Computed values

At the vdW-DF2 level, ordered In<sub>0.4</sub>Ga<sub>0.6</sub>P [Cm, no. 8] (remark: doubtful: the gap is so narrow that the bands may be inverted) shows an electron effective mass of 0.02 m_e. At the vdW-DF2 level, TiSiC<sub>2</sub> [P-4m2, no. 115] shows an electron effective mass of 0.54 m_e. According to TASK, cubic NO<sub>2</sub> (remark: doubtful) has an electron effective mass of 7.76 m_e. According to HSE06+D3, C8H4P2 [P21/c] (remark: doubtful) has an electron effective mass of 1.37 m_e. According to r²SCAN+SOC, MgK<sub>2</sub>Br<sub>2</sub>Cl<sub>2</sub> [I4/mmm, no. 139] has an electron effective mass of 0.38 m_e. At the PBEsol level, ordered Si<sub>0.5</sub>Ge<sub>0.375</sub>Sn<sub>0.125</sub> [Pmm2, no. 25] (+1.5% (010) biaxial strain) (remark: doubtful: the gap is so narrow that the bands may be inverted) shows an electron effective mass of 0.13 m_e. At the mBJ level, ordered Sn<sub>0.5</sub>Ge<sub>0.5</sub>Se<sub>0.5</sub>Te<sub>0.5</sub> [R3m, no. 160] shows an electron effective mass of 0.27 m_e. At the HSE06+D3 level, InSH [Pm, no. 6] (uniaxial [001] strain of +1%) shows an electron effective mass of 0.31 m_e. At the r2SCAN level, chalcopyrite InLiSe<sub>2</sub> shows an electron effective mass of 0.25 m_e. At the HSE06 level, Li2CuTaSe2S2 [Fmm2] shows an electron effective mass of 0.58 m_e. According to LDA, Pb<sub>2</sub>ZrCaO<sub>6</sub> [F-43m, no. 216] has an electron effective mass of 0.35 m_e. At the LDA level, CdNa<sub>2</sub>STe [P3m1, no. 156] shows an electron effective mass of 0.12 m_e. According to PBEsol, Bi<sub>2</sub>CaSr<sub>2</sub> [Cmc2<sub>1</sub>, no. 36] (remark: doubtful: the gap is so narrow that the bands may be inverted) has an electron effective mass of 0.26 m_e. At the mTASK level, BeCs<sub>4</sub>AsP [R3m, no. 160] shows an electron effective mass of 1.14 m_e. According to r²SCAN+D3(BJ)-ATM, C<sub>6</sub>H<sub>11</sub>NSe<sub>5</sub> [P1, no. 1] (remark: doubtful) has an electron effective mass of 2.41 m_e. According to r2SCAN, wurtzite-stannite Cu<sub>2</sub>MgSiS<sub>4</sub> (-0.75% (100) biaxial strain) has an electron effective mass of 0.29 m_e.